## RhIrO4 (Pmn2_1, orthorhombic), point defect N_{O} (next to 3 Rh), dopant: N, 6.25%
GGA-PBEsol results
density of states within about 0.4 eV of the Fermi level: 0.473 states/eV per atom